Calculated properties

Task: estimate the r2SCAN+rVV10 result for Cs₂Nb₃O₅Cl₇ (space group C2/c, monoclinic).
Answer: phonon free energy at 50 K 44 meV/atom, phonon free energy at 100 K 39 meV/atom, phonon free energy at 200 K 21 meV/atom, phonon free energy at 298 K -8 meV/atom, phonon free energy at 600 K -134 meV/atom and phonon free energy at 1000 K -360 meV/atom

Task: estimate the HSE06 + spin-orbit coupling result for lithium monosilicide (space group I4₁/a, tetragonal).
Answer: ratio of electrical conductivity to relaxation time at 300 K without doping 0.019 ×10¹⁸ per Ω m s, ratio of electrical conductivity to relaxation time at 600 K without doping 0.56 ×10¹⁸ per Ω m s and ratio of electrical conductivity to relaxation time at 900 K without doping 2.5 ×10¹⁸ per Ω m s